{"formula": "LuGaO3", "sg": "R32", "xc": "PBEsol", "static dielectric constant ε0": 17.6}